Computed values

With r2SCAN, we obtain for the (11-20) surface of ZnBeS2 (R3m) an E_vac − E_VBM of 6.35 eV. Calculations on a (112)-oriented surface of BaCs2O4Si (Cmce) with r2SCAN yield an E_vac − E_VBM of 3.05 eV. With r2SCAN, we obtain for a (112)-oriented surface of MgSe2Zn (P-4m2) an E_vac − E_VBM of 6.23 eV. With r2SCAN, we obtain for a (10-14)-oriented surface of BeO3Sn (R-3c) an E_vac − E_VBM of 7.61 eV. With r2SCAN, we obtain for the (100) surface of CuP2O6 (C2/c) an E_vac − E_VBM of 7.63 eV. Calculations on a (100)-oriented surface of O5SbTa (P2_1/c) with r2SCAN yield an E_vac − E_VBM of 7.45 eV. Calculations on a (110)-oriented surface of Ba2In2O6Sr (C2/m) with r2SCAN yield an E_vac − E_VBM of 4.60 eV. Calculations on a (001)-oriented surface of Ba2P2SbTa (Pnma) with r2SCAN+rVV10 yield an E_vac − E_VBM of 2.30 eV. Calculations on a (001)-oriented surface of Ag2Cd2P3S9 (C2/m) with r2SCAN yield an E_vac − E_VBM of 6.35 eV. Calculations on a (001)-oriented surface of GdHfMgO6Rb3 (C2) with r2SCAN yield an E_vac − E_VBM of 1.17 eV. Calculations on a (10-14)-oriented surface of CuLaO3 (R-3c) with r2SCAN+U yield an E_vac − E_VBM of 6.02 eV. With r2SCAN, we obtain for a (0001)-oriented surface of La4O12Ti3 (R-3) an E_vac − E_VBM of 5.50 eV. Calculations on a (010)-oriented surface of Ba2N3Ta (C2/c) with r2SCAN yield an E_vac − E_VBM of 2.21 eV. With r2SCAN+rVV10, we obtain for the (0001) surface of ScOF (R-3m) an E_vac − E_VBM of 7.84 eV. With r2SCAN, we obtain for a (001)-oriented surface of BrCuHgTe (Pmma) an E_vac − E_VBM of 5.59 eV. With r2SCAN+rVV10, we obtain for a (10-1)-oriented surface of CdCl5Tl3 (C2/m) an E_vac − E_VBM of 6.17 eV.